Calculated properties

## IrGe4 [P3121]
r2SCAN results
√⟨u²⟩ per Cartesian component for Ir at 298 K: 0.059 Å
√⟨u²⟩ per Cartesian component for Ge at 298 K: 0.079 Å